Calculated properties

| compound | space group | theory | calculated G₀W₀ gap [eV] |
|---|---|---|---|
| Na2BH4Br | I41/a, tetragonal | G0W0 from r²SCAN | 8.74 |